[r2SCAN] SrPd2GaSi (space group P4/nmm): density of states within about 0.2 eV of the Fermi energy = 0.561 states/eV per atom
[LDA] (100)-oriented tetragonal ordered Zr0.25Ti0.75N surface (space group I4/mmm, #139), film thickness 6.5 Å: density of states within about 0.2 eV of the Fermi energy = 0.378 states/eV per atom
[HSE06] tetragonal Ni4Pd4Rh (space group I4/mmm, #139): density of states within about 0.2 eV of the Fermi energy = 0.457 states/eV per atom, spin polarization P close to the Fermi level = -58.36 %, highest spin magnetic moment among all atomic sites = 1.213 μB
[vdW-DF-C09] (110)-oriented tetragonal CaZn5Zr4 surface (space group P4/mmm, #123), film thickness 9.5 Å: density of states within about 0.2 eV of the Fermi energy = 0.906 states/eV per atom